First-principles data

r2SCAN ΔSCF run on a-In–Ga–Zn–O with cation ratio In:Ga:Zn = 4:1:1, Zn atom (neighbours O at 1.93, 1.93, 1.97 and 1.99 Å; nearest metal Ga at 3.15 Å), non-defective cell, melt-quench realization 7 (remark: not checked against measurements; a learned potential made the glass) finished: core-level Zn 2p binding-energy shift (relative to its element's mean in the defect-free film) = -0.33 eV
r2SCAN ΔSCF run on amorphous indium zinc oxide with an atomic In:Zn ratio of 2:1, Zn atom (neighbours O at 1.83, 1.85 and 2.01 Å; nearest metal In at 2.82 Å; 3.11 Å from the defect) at interstitial H (charge +1; as a hydroxyl; nearest metals Zn at 2.5 Å, In at 2.6 Å, In at 2.7 Å, In at 3.1 Å and Zn at 3.1 Å) (remark: not checked against measurements; a learned potential made the glass; includes a lasting rearrangement of the glass; without the cell's charged background, about 0.2 eV higher per unit of positive charge) finished: core-level Zn 2p binding-energy shift (relative to its element's mean in the defect-free film) = 0.73 eV
HSE06 ΔSCF on r2SCAN geometries run on bixbyite In₂O₃ (#206), Ti_In-Zn_In pair, charge 0, on the In site with 6 O at 2.18 Å and the In site with 6 O at 2.13 to 2.23 Å, atom: Zn with 5 O at 2.01 to 2.50 Å, part of the defect (remark: such values missed their lab check, which had only other elements) finished: core-level Zn 2p binding-energy shift (relative to Zn on In's site at charge -1) = 0.69 eV
r2SCAN ΔSCF on HSE06 geometries run on amorphous InGaZnO₄ with an amorphous SiO₂ overlayer (model #2), Zn atom (bonded to 4 O at 1.84 to 2.14 Å; 3.5 Å from the defect's centre; 1.6 Å into the amorphous InGaZnO4 from the interface) at an O vacancy with added H (charge +1; 0.1 Å into the amorphous SiO2 from the interface) in a stack (remark: atoms' shifts narrowly missed their lab check; one small model of the interface; includes a wider rearrangement of the stack) finished: core-level Zn 2p binding-energy shift (relative to the mean line inside the amorphous InGaZnO4 without the defect) = 0.81 eV
HSE06 ΔSCF on r2SCAN geometries run on a-In–Ga–Zn–O with cation ratio In:Ga:Zn = 3:1:2, Zn atom (neighbours O at 1.96, 1.96 and 1.97 Å; H at 1.62 Å; nearest metal Ga at 2.91 Å; 1.62 Å from the defect) at an O vacancy holding two H (charge 0; as two H on metals; the missing O was bonded to 1 In and 2 Zn; nearest metals Zn at 2.0 Å, In at 2.0 Å, Zn at 2.3 Å, In at 3.2 Å and Ga at 3.5 Å) (remark: not checked against measurements; a learned potential made the glass) finished: core-level Zn 2p binding-energy shift (relative to its element's mean in the defect-free film) = -0.05 eV
LAK ΔSCF on r2SCAN geometries run on amorphous indium zinc oxide with an atomic In:Zn ratio of 1:5, Zn atom (neighbours O at 1.92, 2.01 and 2.03 Å; H at 1.66 Å; nearest metal Zn at 2.94 Å; 1.66 Å from the defect) at interstitial H (charge -1; as H on metal; nearest metals Zn at 1.7 Å, Zn at 1.8 Å, Zn at 2.2 Å, Zn at 2.7 Å and Zn at 2.7 Å) (remark: not checked against measurements; a learned potential made the glass; usually not the lowest form at this charge; without the cell's charged background, about 0.2 eV higher per unit of positive charge) finished: core-level Zn 2p binding-energy shift (relative to its element's mean in the defect-free film) = 0.03 eV
LAK ΔSCF on r2SCAN geometries run on amorphous indium zinc oxide with an atomic In:Zn ratio of 1:3, Zn atom (neighbours O at 1.99, 2.03, 2.03 and 2.06 Å; nearest metal Zn at 2.78 Å; 2.34 Å from the defect) at interstitial H (charge +1; as a hydroxyl; nearest metals Zn at 2.3 Å, Zn at 2.4 Å, Zn at 2.5 Å, Zn at 2.8 Å and In at 3.3 Å) (remark: not checked against measurements; a learned potential made the glass; includes a lasting rearrangement of the glass; without the cell's charged background, about 0.2 eV higher per unit of positive charge) finished: core-level Zn 2p binding-energy shift (relative to its element's mean in the defect-free film) = 0.31 eV
r2SCAN ΔSCF run on GaP, Si_Ga-Zn_Ga pair, charge 0, atom: Zn with 4 P at 2.34 to 2.39 Å, part of the defect (remark: such values missed their lab check, which had only other elements; one k-point can split like atoms by about 0.3 eV) finished: core-level Zn 2p binding-energy shift (relative to Zn on Ga's site at charge -1) = 0.35 eV, initial-state part of the Zn 2p shift (relative to Zn on Ga's site at charge -1) = 0.34 eV, final-state (screening) part of the Zn 2p shift (relative to Zn on Ga's site at charge -1) = 0.01 eV
HSE06 ΔSCF on r2SCAN geometries run on amorphous Ga-Zn oxide (Ga:Zn = 5:1), Zn atom (neighbours O at 1.93, 1.93, 2.06 and 2.15 Å; nearest metal Ga at 3.09 Å; 2.27 Å from the defect) at an O vacancy (charge +2; the missing O was bonded to 3 Ga and 1 Zn; nearest metals Zn at 2.3 Å, Ga at 2.4 Å, Ga at 2.5 Å, Ga at 2.6 Å and Ga at 3.2 Å) (remark: not checked against measurements; a learned potential made the glass; includes a lasting rearrangement of the glass; without the cell's charged background, about 0.2 eV higher per unit of positive charge) finished: core-level Zn 2p binding-energy shift (relative to its element's mean in the defect-free film) = 0.60 eV
HSE06 ΔSCF on r2SCAN geometries run on amorphous In-Ga-Zn oxide (In:Ga:Zn = 3:1:1), Zn atom (neighbours O at 1.89, 1.93 and 1.96 Å; nearest metal Ga at 3.12 Å), defect-free, quenched sample 8 (remark: not checked against measurements; a learned potential made the glass) finished: core-level Zn 2p binding-energy shift (relative to its element's mean in the defect-free film) = 0.79 eV
r2SCAN ΔSCF run on amorphous gallium zinc oxide with an atomic Ga:Zn ratio of 1:5, Zn atom (with a share of the trapped electrons; neighbours O at 1.99, 2.00 and 2.17 Å; nearest metal Ga at 2.44 Å; 1.78 Å from the defect) at an O vacancy holding one H (charge -1; as H on metal; the missing O was bonded to 1 Ga and 3 Zn; nearest metals Ga at 1.6 Å, Zn at 1.8 Å, Zn at 2.1 Å, Zn at 2.7 Å and Ga at 3.2 Å) (remark: not checked against measurements; a learned potential made the glass; metals trap two of the electrons, and in HSE06 such forms are almost never as stable as charge +1; without the cell's charged background, about 0.2 eV higher per unit of positive charge) finished: core-level Zn 2p binding-energy shift (relative to its element's mean in the defect-free film) = 0.04 eV
LAK ΔSCF on r2SCAN geometries run on amorphous gallium zinc oxide with an atomic Ga:Zn ratio of 1:1, Zn atom (neighbours O at 1.84, 1.86 and 2.05 Å; nearest metal Zn at 2.67 Å; 2.53 Å from the defect) at an O vacancy (charge +2; the missing O was bonded to 2 Ga and 1 Zn; nearest metals Ga at 2.0 Å, Ga at 2.1 Å, Zn at 2.5 Å, Ga at 3.3 Å and Ga at 3.4 Å) (remark: not checked against measurements; a learned potential made the glass; without the cell's charged background, about 0.2 eV higher per unit of positive charge) finished: core-level Zn 2p binding-energy shift (relative to its element's mean in the defect-free film) = 0.99 eV
r2SCAN ΔSCF run on amorphous In-Zn oxide (In:Zn = 5:1), Zn atom (neighbours O at 1.92, 1.96 and 1.99 Å; H at 1.77 Å; nearest metal Zn at 2.80 Å; 1.77 Å from the defect) at an O vacancy holding one H (charge +1; as H on metal; the missing O was bonded to 1 In and 2 Zn; nearest metals Zn at 1.8 Å, Zn at 1.9 Å, In at 2.0 Å, In at 3.2 Å and In at 3.7 Å) (remark: not checked against measurements; a learned potential made the glass; without the cell's charged background, about 0.2 eV higher per unit of positive charge) finished: core-level Zn 2p binding-energy shift (relative to its element's mean in the defect-free film) = 0.42 eV
HSE06 ΔSCF run on a-HfO₂ on a-InGaZn₄O₇, Zn atom (bonded to 3 O at 1.86 to 1.91 Å; 2.9 Å from the defect's centre; 5.9 Å into the amorphous InGaZn4O7 from the interface) at an O vacancy (charge +2; 5.5 Å into the amorphous InGaZn4O7 from the interface) in a stack (remark: atoms' shifts narrowly missed their lab check; one small model of the interface; includes a wider rearrangement of the stack) finished: core-level Zn 2p binding-energy shift (relative to the same atom without the defect) = 1.37 eV
LAK ΔSCF on r2SCAN geometries run on amorphous indium zinc oxide with an atomic In:Zn ratio of 1:2, Zn atom (with a share of the trapped electrons; neighbours O at 1.94, 1.97 and 2.12 Å; nearest metal In at 2.64 Å; 4.17 Å from the defect) at interstitial H (charge -1; as a hydroxyl; nearest metals Zn at 2.2 Å, Zn at 2.4 Å, Zn at 2.5 Å, In at 2.7 Å and In at 2.7 Å) (remark: not checked against measurements; a learned potential made the glass; metals trap two of the electrons, and in HSE06 such forms are almost never as stable as charge +1; includes a lasting rearrangement of the glass; without the cell's charged background, about 0.2 eV higher per unit of positive charge) finished: core-level Zn 2p binding-energy shift (relative to its element's mean in the defect-free film) = 0.25 eV
LAK ΔSCF on r2SCAN geometries run on amorphous In-Ga-Zn oxide (In:Ga:Zn = 1:1:4), Zn atom (neighbours O at 2.07, 2.10, 2.13 and 2.27 Å; H at 1.67 Å; nearest metal In at 2.80 Å; 1.67 Å from the defect) at an O vacancy with one H 4.2 Å away (charge -1; as H on metal; the missing O was bonded to 1 In and 3 Zn; the metals nearest to the vacant site are Ga at 1.5 Å, In at 1.8 Å, Zn at 2.5 Å, Zn at 2.6 Å and Zn at 3.3 Å) (remark: not checked against measurements; a learned potential made the glass; metals trap two of the electrons, and in HSE06 such forms are almost never as stable as charge +1; without the cell's charged background, about 0.2 eV higher per unit of positive charge) finished: core-level Zn 2p binding-energy shift (relative to its element's mean in the defect-free film) = 0.38 eV
LAK ΔSCF on r2SCAN geometries run on a-In–Ga–Zn–O with cation ratio In:Ga:Zn = 1:1:2, Zn atom (neighbours O at 1.94, 1.97 and 2.06 Å; H at 1.85 Å; nearest metal In at 2.97 Å; 1.85 Å from the defect) at an O vacancy holding one H (charge -1; as H on metal; the missing O was bonded to 2 In and 2 Zn; nearest metals Zn at 1.7 Å, Zn at 2.0 Å, In at 2.1 Å, In at 2.1 Å and In at 3.1 Å) (remark: not checked against measurements; a learned potential made the glass; it may ionize in a larger cell; metals trap two of the electrons, and in HSE06 such forms are almost never as stable as charge +1; without the cell's charged background, about 0.2 eV higher per unit of positive charge) finished: core-level Zn 2p binding-energy shift (relative to its element's mean in the defect-free film) = 0.61 eV
r2SCAN ΔSCF run on amorphous gallium zinc oxide with an atomic Ga:Zn ratio of 1:2, Zn atom (neighbours O at 1.86, 1.93, 2.15 and 2.16 Å; nearest metal Zn at 2.81 Å; 3.08 Å from the defect) at interstitial H (charge +1; as a hydroxyl; nearest metals Zn at 2.4 Å, Ga at 2.4 Å, Zn at 2.5 Å, Zn at 2.7 Å and Ga at 2.9 Å) (remark: not checked against measurements; a learned potential made the glass; without the cell's charged background, about 0.2 eV higher per unit of positive charge) finished: core-level Zn 2p binding-energy shift (relative to its element's mean in the defect-free film) = 0.31 eV
r2SCAN ΔSCF run on a-In–Ga–Zn–O with cation ratio In:Ga:Zn = 3:2:1, Zn atom (neighbours O at 1.94, 1.94, 1.99 and 2.12 Å; nearest metal Ga at 3.03 Å), non-defective cell, melt-quench realization 3 (remark: not checked against measurements; a learned potential made the glass) finished: core-level Zn 2p binding-energy shift (relative to its element's mean in the defect-free film) = 0.19 eV
LAK ΔSCF on r2SCAN geometries run on non-crystalline InGaZnO₄ formed by cooling at 270 kelvin per picosecond, Zn atom (neighbours O at 1.93, 2.01 and 2.02 Å; H at 1.65 Å; nearest metal Zn at 2.98 Å; 1.65 Å from the defect) at an O vacancy with one H 4.0 Å away (charge +1; as H on metal; the missing O was bonded to 1 In and 2 Zn; the metals nearest to the vacant site are Zn at 1.8 Å, In at 2.2 Å, Zn at 2.3 Å, In at 2.8 Å and Ga at 3.1 Å) (remark: not checked against measurements; a learned potential made the glass; includes a lasting rearrangement of the glass; without the cell's charged background, about 0.2 eV higher per unit of positive charge) finished: core-level Zn 2p binding-energy shift (relative to its element's mean in the defect-free film) = 0.29 eV
LAK ΔSCF on r2SCAN geometries run on a-In–Ga–Zn–O with cation ratio In:Ga:Zn = 1:3:2, Zn atom (neighbours O at 1.95, 2.01 and 2.08 Å; H at 1.63 Å; nearest metal Zn at 2.64 Å; 1.63 Å from the defect) at an O vacancy holding one H (charge +1; as H on metal; the missing O was bonded to 1 Ga and 3 Zn; nearest metals Zn at 1.9 Å, Zn at 1.9 Å, Ga at 2.4 Å, Zn at 3.0 Å and Ga at 3.4 Å) (remark: not checked against measurements; a learned potential made the glass; without the cell's charged background, about 0.2 eV higher per unit of positive charge) finished: core-level Zn 2p binding-energy shift (relative to its element's mean in the defect-free film) = 0.54 eV
PBEsol ΔSCF on r2SCAN geometries run on zinc-blende ZnSe (F-43m), N on Se's site next to interstitial H, charge 0, atom: Zn with 1 N at 1.99 Å and 3 Se at 2.48 to 2.54 Å, 2.0 Å from the defect (remark: such values missed their lab check, which had only other elements) finished: core-level Zn 2p binding-energy shift (relative to the perfect crystal) = -0.26 eV
r2SCAN ΔSCF run on a-In–Ga–Zn–O with cation ratio In:Ga:Zn = 2:1:3, Zn atom (neighbours O at 1.90, 1.98, 1.99 and 2.04 Å; nearest metal Zn at 2.82 Å; 2.39 Å from the defect) at an O vacancy (charge +2; the missing O was bonded to 2 In and 1 Zn; nearest metals Zn at 2.4 Å, Zn at 2.6 Å, In at 2.7 Å, In at 3.0 Å and In at 3.1 Å) (remark: not checked against measurements; a learned potential made the glass; without the cell's charged background, about 0.2 eV higher per unit of positive charge) finished: core-level Zn 2p binding-energy shift (relative to its element's mean in the defect-free film) = 0.69 eV